| Crystal | Theory | Remark | Result |
|---|---|---|---|
| gas-phase dissociative electron attachment e⁻ + ZrCp(OH) → Zr(OH)⁻ + Cp | CCSD(T)//ωB97X-D3(BJ) | not checked against measurements | thermodynamic threshold energy at 0 K 4.10 eV |
| dissociation of adsorbed SiH3CH3 into adsorbed CH3 and SiH3 on the Si-terminated NbSi2(10-12) surface | harmonic transition-state theory on RPBE//rev-vdW-DF2 | - | log10 of the forward rate constant in s⁻¹ at 200 °C -1.0; log10 of the forward rate constant in s⁻¹ at 300 °C 1.4; log10 of the forward rate constant in s⁻¹ at 400 °C 3.0; log10 of the reverse rate constant in s⁻¹ at 300 °C, per site at unit coverages -0.8; log10 of the reactive sticking coefficient at 300 °C -14.6 |